Calculated properties

DFT-HSE06 gives Ta₂Nb₂CN [P3̄m1] a mean density of states in a window of roughly ±0.2 eV centred on E_F of 0.307 states/eV per atom, a G_VRH of 141.4 GPa, a Hill-averaged Young's modulus of 361.4 GPa, a c11 of 476.7 GPa, a c12 of 157.2 GPa and a c13 of 171.6 GPa.

DFT-r2SCAN gives ReRh₂ [Cmcm] (+2% biaxial strain parallel to (010)) a mean density of states in a window of roughly ±0.2 eV centred on E_F of 0.638 states/eV per atom, an E_strain of 21.90 meV/atom and an average in-plane normal stress (+ tensile, − compressive) of 12.11 GPa.

DFT-PBEsol gives Nb₂TaVC₄ [R3̄m] a mean density of states in a window of roughly ±0.2 eV centred on E_F of 0.408 states/eV per atom, a G_VRH of 215.8 GPa, a Hill-averaged Young's modulus of 529.8 GPa, a c11 of 599.9 GPa, a c12 of 167.5 GPa and a c13 of 206.9 GPa.

WC predicts that SnPb₂CGe₂ [I4̄m2] has a mean density of states in a window of roughly ±0.2 eV centred on E_F of 0.289 states/eV per atom.